Al2CO (space group P-4m2) / TASK / effective mass of electrons: 0.30 m₀
Cd5ZnTe3SSe2 (space group Cm) / DFT-LDA (remark: doubtful: the gap is so narrow that the bands may be inverted) / effective mass of electrons: 0.04 m₀